DFT results

We ran HSE06 on an O vacancy near the interface of Al2O3 on Ga-terminated GaAs(001) (0.1 Å into the amorphous Al2O3 from interface 2, the lower cation-terminated (001) face of GaAs against Al2O3, at a site bonded to 1 Al + 2 Ga) (remark: one site in one model; one charge is only metastable; this method missed its lab check; includes rebonding) and found that its optical (vertical) defect level for charge +1 → 0, referenced to the valence band edge of GaAs is 0.67 eV, its Franck-Condon shift in the final state of the +1 → 0 charge transition is 0.92 eV and its total mass-weighted displacement, +1/0 is 5.5 amu^½ Å.

When HfO₂/GaAs(110) interface with a nearby arsenic vacancy (interface 1, upper (110) surface of GaAs adjoining HfO₂: site 5.0 Å within GaAs, bonded to 4 Ga) is calculated with HSE06 (remark: one site in one model; a metastable level; this method missed its lab check; includes rebonding), the optical (vertical) defect level for charge +1 → 0, referenced to the valence band edge of GaAs is 1.24 eV, the Franck-Condon shift in the final state of the +1 → 0 charge transition is 0.45 eV, the optical (vertical) defect level for charge 0 → +1, referenced to the valence band edge of GaAs is 0.36 eV, the Franck-Condon shift in the final state of the 0 → +1 charge transition is 0.43 eV and the total mass-weighted displacement, +1/0 is 6.0 amu^½ Å.